| formula | space group | case | method | remark | result |
|---|---|---|---|---|---|
| Hf-Ru-Al compound Hf6RuAl2 | P-62m | neutral missing Al atom, 27-atom cell, from the pure elements | HSE | doubtful: it includes the strain energy of another functional's geometry | formation energy 3.31 eV |
| Sc-Zr-Rh compound ScZrRh2 | Fm-3m | (110) face, 11.4 Å film | HSE | - | calculated band gap 0.00 eV |
| La-Pt-Ga compound LaPtGa2 | Cmcm | - | r²SCAN | - | density of states within about 0.2 eV of the Fermi level 0.587 states/eV per atom |
| NbWAlC (niobium tungsten aluminum carbide) | P-3m1 | substitutional Ge on the Al site, 1 in 8 | r²SCAN | - | substitution energy 0.67 eV |